* amorphous Sn15Se85: r2SCAN with HSE06's shift (remark: a learned potential made the glass) real part of the refractive index at 1550 nm 2.697
* glassy Ge20S45Si5Te30: r2SCAN with HSE06's shift (remark: a learned potential made the glass) real part of the refractive index at 1550 nm 2.685
* glassy Ge0.2Sb0.2Se0.1S0.5: r2SCAN with HSE06's shift (remark: a learned potential made the glass) real part of the refractive index at 1550 nm 2.596
* amorphous Ge32S38Te30: r2SCAN with HSE06's shift (remark: a learned potential made the glass) real part of the refractive index at 1550 nm 2.976
* glassy Ge33S38Te29: r2SCAN with HSE06's shift (remark: a learned potential made the glass) real part of the refractive index at 1550 nm 2.993
* glassy Ge9Se50Te41: r2SCAN with HSE06's shift (remark: a learned potential made the glass) real part of the refractive index at 1550 nm 3.608
* glassy Ge18S32Se18Te32: r2SCAN with HSE06's shift (remark: a learned potential made the glass) real part of the refractive index at 1550 nm 2.922
* glassy Sb0.6S0.4: r2SCAN with HSE06's shift (remark: a learned potential made the glass) real part of the refractive index at 1550 nm 4.205
* glassy Ge5In20S30Sb45: r2SCAN with HSE06's shift (remark: a learned potential made the glass) real part of the refractive index at 1550 nm 4.806
* glassy Ge12Se29Si21Te38: r2SCAN with HSE06's shift (remark: a learned potential made the glass) real part of the refractive index at 1550 nm 2.825
* amorphous Ge25Ga20As6Se49: r2SCAN with HSE06's shift (remark: a learned potential made the glass) real part of the refractive index at 1550 nm 3.142
* amorphous Si26Ag16S58: r2SCAN with HSE06's shift (remark: a learned potential made the glass) real part of the refractive index at 1550 nm 2.198
* glassy Ge33Se30Si17Te20: r2SCAN with HSE06's shift (remark: a learned potential made the glass) real part of the refractive index at 1550 nm 3.373
* amorphous Ge43Sb20Sn6S31: r2SCAN with HSE06's shift (remark: a learned potential made the glass) real part of the refractive index at 1550 nm 4.570
* glassy As15Ge35Sb13Te37: r2SCAN with HSE06's shift (remark: a learned potential made the glass) real part of the refractive index at 1550 nm 4.915
* amorphous P5Se51S44: r2SCAN with HSE06's shift (remark: a learned potential made the glass) real part of the refractive index at 1550 nm 2.391
* amorphous As10Te90: r2SCAN with HSE06's shift (remark: a learned potential made the glass) real part of the refractive index at 1550 nm 4.922
* glassy Se52Si21Te27: r2SCAN with HSE06's shift (remark: a learned potential made the glass) real part of the refractive index at 1550 nm 2.748
* glassy S33Si17Te50: r2SCAN with HSE06's shift (remark: a learned potential made the glass) real part of the refractive index at 1550 nm 3.379
* glassy Ge23S30Sb21Te26: r2SCAN with HSE06's shift (remark: a learned potential made the glass) real part of the refractive index at 1550 nm 3.761
* amorphous Ga28Ge27Se45: r2SCAN with HSE06's shift (remark: a learned potential made the glass) real part of the refractive index at 1550 nm 3.357
* glassy As20S12Sb41Te27: r2SCAN with HSE06's shift (remark: a learned potential made the glass) real part of the refractive index at 1550 nm 4.975
* glassy Ge19Te81: r2SCAN with HSE06's shift (remark: a learned potential made the glass) real part of the refractive index at 1550 nm 4.640
* glassy Ge43S25Se24Si8: r2SCAN with HSE06's shift (remark: a learned potential made the glass) real part of the refractive index at 1550 nm 3.300
* glassy Ge10P15Se35Te40: r2SCAN with HSE06's shift (remark: a learned potential made the glass) real part of the refractive index at 1550 nm 3.556
* glassy As7Ge20S39Te34: r2SCAN with HSE06's shift (remark: a learned potential made the glass) real part of the refractive index at 1550 nm 2.878
* amorphous Ge5S48Te47: r2SCAN with HSE06's shift (remark: a learned potential made the glass) real part of the refractive index at 1550 nm 3.714
* glassy S32Sb40Te28: r2SCAN with HSE06's shift (remark: a learned potential made the glass) real part of the refractive index at 1550 nm 3.785
* amorphous Ge18Sb8Se74: r2SCAN with HSE06's shift (remark: a learned potential made the glass) real part of the refractive index at 1550 nm 2.600
* glassy As26Ge20Se5Te49: r2SCAN with HSE06's shift (remark: a learned potential made the glass) real part of the refractive index at 1550 nm 3.993
* glassy S37Se58Si5: r2SCAN with HSE06's shift (remark: a learned potential made the glass) real part of the refractive index at 1550 nm 2.342
* glassy Ge11Te89: r2SCAN with HSE06's shift (remark: a learned potential made the glass) real part of the refractive index at 1550 nm 4.910